DFT results

Q: What does PET-OMat-S+D3(BJ) (machine-learned potential) give for ordered In0.4Ga0.6N (I-4m2, #119) (remark: without LO-TO splitting)?
A: The top zone-centre optical mode is 647 cm-1.